Simulation summary

the Ga_Si defect near the interface of SiO2 with the polar faces of Al0.25Ga0.75N (6.0 Å into the amorphous SiO2 from interface 1, the metal face, (0001), of Al0.25Ga0.75N against SiO2, at a site bonded to 4 O) was studied in HISS (remark: one site in one model; includes a wider rearrangement of the stack; involves a charge at which the stack's own anions bond to each other; the same calculation in HSE06 missed its lab check), where its effective Hubbard correlation energy U of the defect at charge 0 equals 0.28 eV.
Within r²SCAN, an O atom (bonded to 4 In; 2.64 Å from the defect) at an O vacancy holding one H (charge +1; as H on metal; the missing O was bonded to 4 In; nearest metals In at 2.0 Å, In at 2.2 Å, In at 2.4 Å, In at 2.6 Å and In at 3.3 Å) in amorphous InGaO_x (In/Ga = 3/1) (remark: not checked against measurements; a learned potential made the glass; without the cell's charged background, about 0.2 eV higher per unit of positive charge; with the core hole its sign may differ) is found to have an initial-state O 1s core-level binding energy shift relative to the O average in the defect-free film of 0.22 eV and an initial-state chemical shift of the O 1s XPS binding energy from the same atom's defect-free value of 0.41 eV.